DFT results

formula	space group	system	theory	remark	result
germanium (110) surface, fully hydrogen-terminated with one H per top Ge atom, after adsorbing 4.4 H per nm²	-	1.36 nm² cell	HSE06//r2SCAN+rVV10	a rebuilt layer, which a real surface needn't reach; r2SCAN+rVV10 missed its lab check on level shifts	vacuum potential energy step change from the unmodified surface, relative to the deep-slab potential 0.03 eV
hydroxylated α-Al2O3(0001) slab carrying 15.3 bridging OH groups per square nanometer of surface	-	Cl atom (in Cl3Ga; bonded to Ga; accepting an H bond from O; one of 6 alike) of reacted Ga2Cl6 (split into 2 × Cl3Ga (on O)), coverage 0.73 per nm²	HSE06 ΔSCF on r2SCAN+rVV10 geometries	its lab check passed, but had no case like this; other products may be lower	binding energy E_b of the chlorine 2p3/2 level with respect to the vacuum level of the surface without adsorbates (calibrated to one measured line) 203.19 eV
ZnS	F-43m	in tension along [100], other stresses relaxed	r2SCAN meta-GGA	-	Young's modulus E in the linear elastic regime 60 GPa
w-aluminum nitride	-	H_i-Zn_Al associate, net spin 1 μB at charge -1 and 0 μB at charge -2	DD-r2SCAN	one charge is never the lowest (negative U); the pair isn't bound at some charges; such barriers missed their lab check, and real ones can be far lower	classical electron capture barrier at charge -1 from the configuration coordinate diagram 0.38 eV; Marcus-theory energy barrier to electron capture, initial charge -1 0.54 eV; Marcus-theory energy barrier to hole capture, initial charge -2 0.59 eV
cubic lanthanum oxide	-	Au_i defect	HSE06 hybrid DFT	a lower state may be missing; spin-orbit coupling matters here, and is left out; the carriers may be the host's own; less sure for a partly filled d or f shell; r2SCAN misplaces the host's 4f levels; the host's gap may be too narrow; this method missed its lab check	E(+3/+1) - E_VBM 1.20 eV; E_CBM - E(+3/+1) 3.74 eV
Hf0.5Zr0.5O2 with the monoclinic P21/c structure and dual cation substitution by Y (9.38%) and V (9.38%)	-	stress-free, one quasi-random Hf13Zr13Y3V3O64 cell	DFT (PBEsol)	not checked against measurements	short lattice constant of the pseudocubic cell 5.110 Å; intermediate pseudocubic lattice parameter 5.164 Å; longest pseudocubic lattice constant 5.337 Å
Ru(0001) covered by a quarter monolayer of hcp-hollow O in a (2×2) structure	-	band of the C-C stretch of CH3 bonded to C (mixed with the skeletal bend at C bonded to three C and Pt; skeletal bend at Pt bonded to seven C and two Ru; one mode per cell) at the reacting site after the step Pt(MeCp)Me3 → Pt(MeCp)Me2* + Me*, 1.0 nm² cell	r2SCAN+rVV10	such values missed their lab check in r2SCAN+rVV10; the product may have lower forms	wave number (harmonic) 638 cm^-1; harmonic band position after H → D exchange 579 cm^-1
ZrC (zirconium carbide)	Fm-3m	Co in solid solution, rich limits set by the pure elements or spontaneous vacancies, ignoring other compounds	PBEsol on r2SCAN geometries	the same calculation in r2SCAN missed its lab check	activation energy for C-vacancy-mediated diffusion at equilibrium under Zr-rich conditions, referenced to the most stable site 1.53 eV; Q (V_C mechanism, equilibrium, C-rich, from the most stable site) 3.14 eV
wurtzite GaN with Cr on 25% of the cation sites	-	stress-free, one quasi-random Ga36Cr12N48 cell	HSE06 hybrid DFT	not checked against measurements; an electronic state is unsure	c-axis longitudinal acoustic velocity with piezoelectric stiffening 7.38 km/s
amorphous gallium-zinc oxide (2:1 Ga:Zn)	-	O atom (neighbours Ga at 1.79 Å (which has 4 O), Ga at 1.88 Å (4 O), Zn at 1.94 Å (4 O)), defect-free, quenched sample 8, 1 eV broadening, energy scale calibrated to ZnO's measured peak	r2SCAN with half a core hole	such values missed their lab check; a learned potential made the glass	O K-edge onset energy (σ = 0.25 Mb) 532.80 eV; intensity-weighted mean energy of the O K-edge absorption (528–548 eV) 539.18 eV; O K-edge XAS peak position (1st of 2 peaks) 536.4 eV; O K-edge photoabsorption peak location (no. 2 of 2) 539.4 eV
O transfer to the surface (MoO2Cl2* → MoOCl2* + O*) on the Si-terminated (112) slab of tetragonal MoSi2 with a preadsorbed Cl layer of 4.8 atoms nm⁻²	-	1.24 nm² cell	optB88-vdW//rev-vdW-DF2	the same calculation in rev-vdW-DF2 missed its lab check on clean surfaces' barriers; the surface itself rearranges; the layer rearranges into a higher form than its reference, and a lower one may exist; the saddle has no imaginary mode on a rigid slab	reaction barrier measured from the adsorbed reactant 0.34 eV
reaction Si3H8* → SiH3SiH2* + SiH3* on Si-terminated MnP-type RhSi(011) (axes b < a < c) precovered with 4.4 CH2CHCH2 per nm²	-	1.58 nm² cell	harmonic transition-state theory on RPBE//rev-vdW-DF2	no saddle, and the path may rise further; the reactant is unbound in this method, so this means little	log10 k_fwd (s⁻¹) at 200 °C -14.9; log10 k_fwd (s⁻¹) at 300 °C -9.8; log10 k_fwd (s⁻¹) at 400 °C -6.3
vitreous HfAl2O5	-	reaction Hf-O + H2 → Hf-H + H-O of one molecule with one Hf-O bond, at one 1.93 Å bond picked for a low transition state, with the attacked Hf bonded to 7 O, and the leaving O to 2 Hf at an angle of 150° to the bond, before the molecule comes	r2SCAN+rVV10	a learned potential made the glass	net Bader charge of the hafnium atom under attack 2.61 e; net atomic charge of the leaving O from Bader analysis -1.25 e
amorphous In-Ga oxide (In:Ga = 1:2)	-	O atom (bonded to 3 Ga at 1.85 to 1.94 Å), defect-free, quenched sample 6	r2SCAN with semicore states	such values missed their lab check; a learned potential made the glass	NQCC C_Q for ¹⁷O 4.32 MHz
OsAl	Pm-3m	freestanding nanowire (growth direction [110], diameter 1.21 nm), 36 atoms per repeat, as Al18Os18, 300 K, current along the wire	PBEsol + non-self-consistent spin-orbit coupling on rescaled r2SCAN geometries	not checked against measurements; functionals differ widely on its moments; run without spin, though it may be magnetic	conductance in the ballistic limit (Fermi energy shifted by -0.2 eV) 6.08 G₀; conductance in the ballistic limit (Fermi energy shifted by -0.1 eV) 5.63 G₀; conductance in the ballistic limit (Fermi energy shifted by +0.1 eV) 5.70 G₀; conductance in the ballistic limit (Fermi energy shifted by +0.2 eV) 4.75 G₀
ZB indium phosphide	-	N_P-Be_In associate, charge +2, Cs symmetry, local vibrational mode: the 6th highest of 9 found about its light atoms, in a phonon gap	r2SCAN meta-GGA	its lab check passed, but had no case like this	wave number within the harmonic approximation 276 cm^-1
surface reaction AlH(CH3)2(ads) → Al(CH3)2(ads) + H(ads) on Al/Rh-terminated RhAl(110) initially covered with 11.9 F adatoms per nm²	-	1.01 nm² cell	rev-vdW-DF2	this method puts whole depositions too far uphill; the surface itself rearranges; an adsorbed state may be short-lived; it may split as it lands; the layer rearranges into a lower form than its reference; the layer has a lower arrangement that the search missed; may include a further rebuilding of the surface	Δ_rE for separately adsorbed species -0.42 eV
Cu2Al3	P-3m1	N at a vacancy of Cu near Cu on Al's site, replacing one 2d Al atom	RPBE	not checked against measurements	formation energy relative to that of interstitial N next to a vacancy of Al, vacancy on the 2d Al site, in a hole beside the vacant site -1.21 eV
amorphous InGaZnO_x (In/Ga/Zn molar ratio 2/1/3)	-	Zn atom (bonded to 4 O at 1.92 to 2.06 Å), defect-free, quenched sample 3	r2SCAN with semicore states	such values missed their lab check; a learned potential made the glass	⁶⁷Zn NQCC (C_Q) 13.7 MHz
wurtzite GaN	P63mc	Mg on Ga's site next to Mn on Ga's site, charge -1, spin 2, about Cs symmetry, nucleus: Ga with 4 N at 1.92 to 1.96 Å, 3.18 Å from the atom with the most spin, mean of 2 alike	HSE06 hybrid DFT	-	C_Q(⁶⁹Ga) -6.89 MHz; η_Q 0.83; spin density integrated over the atom's Voronoi cell 0.013 electrons; s-projected spin magnetization within the atom's PAW sphere 0.005 electrons; p-projected spin magnetization within the atom's PAW sphere 0.010 electrons
zinc-blende aluminum phosphide	-	Li_Al defect, with the pure elements as reservoirs	r2SCAN with HSE06 band edges + a polaron self-interaction correction	not checked against measurements	formation energy (E_F = E_g/2) 2.45 eV; q minimizing the formation energy E_f(q) at E_F = E_g/2 above the VBM -1 e
interstitial O at the Σ5 (310)[001] symmetric tilt grain boundary in bcc Mo	-	one O atom per 0.31 nm² of boundary, pulled along its normal at 0 K with the lateral lattice held, 52-site bicrystal 5.2 Å across at its narrowest with boundaries 13 Å apart, strain counted from the clean bicrystal's length, tension positive	DFT (PBEsol)	not fully relaxed; a rearranged structure's, as it has already given way in part	normal stress σ at a strain of 15.75% 18.3 GPa; normal stress σ at a strain of 16.5% 18.1 GPa; normal stress σ at a strain of 18% 20.0 GPa
polar orthorhombic (Pca21) ZrO2 with C on 1.56% of the anion sites and compensating vacancies on 1.56% of the O sites	-	stress-free, Zr32CO62 cell, uniform polarization reversal through the tetragonal structure	r2SCAN+rVV10	not checked against measurements	transition-state energy for polarization switching, relative to the initial polar state 17.1 meV per formula unit; energy offset of the reversed-polarization state from the starting state, without dopant migration -0.1 meV per formula unit; P_s along c (ΔP/2) 46.1 μC cm⁻²
Cu (copper)	Fm-3m	(111) cleavage with Al replacing Cu atoms at the fracture plane, 2.01 Al per nm² or 1 per 9 primitive cells of the plane, neutral cell, cut between atomic planes 2.06 Å apart	r2SCAN+rVV10 on r2SCAN geometries	the same calculation in r2SCAN missed its lab check	change in relaxed cleavage energy per aluminum atom (energy of segregation from the crystal to the cleaved surface, negative means embrittlement) -0.24 eV; relative shift of the relaxed separation work from the pure-crystal value -2.1 %
Si0.5Ge0.5(100) (2×1), H-capped on every dimer atom, with 4.9 nm⁻² of the H exchanged for F	-	recoil ejection of SiF2 from the surface, kick along the outward normal to the group SiF2 as a whole, which has 2 Si-Si bonds to the surface and whose Si lies 3.01 Å below the highest atom, 1.22 nm² cell at 0 K, one trajectory after a recoil of 5.502 eV	r2SCAN molecular dynamics	-	magnetization integrated over the atomic spheres of the SiF2 at 488.8 fs 0.00 Bohr magnetons; magnetization integrated over the atomic spheres of the SiF2 at 572.8 fs 0.00 Bohr magnetons; magnetization integrated over the atomic spheres of the SiF2 at 652.3 fs 0.00 Bohr magnetons
second transition state in the aqueous cleavage of the Si-O bond of Si(CH3)3-OH (a cluster model of a low-k organosilicate) by OH⁻	-	3 further explicit waters, etchant at 1 mol/L, associative path; at this point: Si-O breaks	ωB97M-V/SMD//B3LYP-D4	-	Wiberg bond index (WBI) for the Si-O bond to the departing group 0.21; IAO charge on the central Si atom 1.55 e; leaving-oxygen IAO charge -0.88 e
OOH* dissociation to O2* + H* at the (111) surface of platinum	-	-	rev-vdW-DF2	this method missed its lab check	reaction barrier measured from the adsorbed reactant 0.51 eV
aqueous equilibrium [Cr(H2O)6]³⁺ + C10H12N2O8⁴⁻ ⇌ [Cr(C10H12N2O8)]⁻ + 6 H2O	-	ligand, in any protonation state: ethylenediaminetetraacetate	ωB97M-V/SMD//B3LYP-D4 with no outer waters	this method missed its lab check; the method's mean absolute error on like measurements is 9.3 log units	base-10 logarithm of the binding constant K at 25 °C 71.2; standard free energy of reaction (ΔG°_r, 25 °C) -406.3 kJ mol⁻¹
first transition state in the aqueous cleavage of the Si-O bond of Si(OH)3-OB(OH)2 (a cluster model of borosilicate glass) by OH⁻ with N(CH3)4⁺	-	3 further explicit waters, etchant at 1 mol/L, its parts already together, associative path; at this point: Si-O forms and 2 H transfers	ωB97M-V/SMD//B3LYP-D4	-	Wiberg bond index (WBI) for the Si-O bond to the departing group 0.57; IAO charge on the central Si atom 1.88 e; leaving-oxygen IAO charge -0.88 e; Wiberg bond index of the forming Si–O bond 0.30
the product complex of the gas-phase abstraction SiH(N(CH3)2)3 + O → SiH(N(CH2)(CH3))(N(CH3)2)2 + OH	-	triplet	PBE0-D3(BJ)//ωB97X-D3(BJ)	not checked against measurements	enthalpy at 298 K with respect to the infinitely separated reactants -83.9 kJ mol⁻¹
clean rutile GeO2(110) surface after O → 2 Cl exchange at 0.9 O sites per nm²	-	1.07 nm² cell	r2SCAN+rVV10	sensitive to the slab's thickness	number of cleaved back bonds in the supercell 0
hydroxylated β-Ga2O3(010) surface (5.8 terminal OH nm⁻², 5.8 bridging OH nm⁻²)	-	reaction O-H* + SnBr4 → O-SnBr3* + HBr (first ligand exchange), 1.37 nm² cell	HSE06-D3(BJ)//r2SCAN+rVV10	r2SCAN+rVV10 missed its lab check on barriers; a higher saddle may lie on the way; a lower path may exist; the path ends above the lowest product, and the step's own rise may be far lower	overall kinetic barrier for reaction and desorption (largest cumulative climb between any state and a later one) 1.74 eV